compound	space group	system	method	result	lab value
Ti2ZrC	R-3m	-	r²SCAN	theoretical density 5.28 g/cm³; cohesive energy 6.20 eV atom⁻¹; DOS(EF) 0.604 per eV per atom	-
SrCuTiS3	Cmcm	-	r²SCAN	theoretical density 4.26 g/cm³; energy above the lowest-energy combination of other phases 49 meV atom⁻¹; cohesive energy 4.77 eV atom⁻¹	-
Cu4Bi2O	P1	-	r²SCAN+rVV10	theoretical density 9.33 g/cm³; energy above the lowest-energy combination of other phases 55 meV atom⁻¹; cohesive energy 3.76 eV atom⁻¹; DOS(EF) 0.23 per eV per atom	-
TaCo3	Pmma	no spin	r²SCAN	theoretical density 12.54 g/cm³; cohesive energy 5.42 eV atom⁻¹; DOS(EF) 0.785 per eV per atom	TaCo3 (α, Cu3Au type, Pm-3m): density 12.25 g/cm³ (X-ray density, metastable phase, X-ray diffraction)
Pt2CoTe4	Fd-3m	-	vdW-DF-cx	theoretical density 9.80 g/cm³; DOS(EF) 0.51 per eV per atom	-
Fe2ZnGeN4	Pc	-	r²SCAN	theoretical density 5.67 g/cm³; energy above the lowest-energy combination of other phases 17 meV atom⁻¹; cohesive energy 4.46 eV atom⁻¹	-
HgCuF7	P21	-	SCAN	theoretical density 5.29 g/cm³	-
RuGdO4	Pca21	-	r²SCAN	theoretical density 7.31 g/cm³; energy above the lowest-energy combination of other phases 41 meV atom⁻¹; cohesive energy 5.82 eV atom⁻¹	-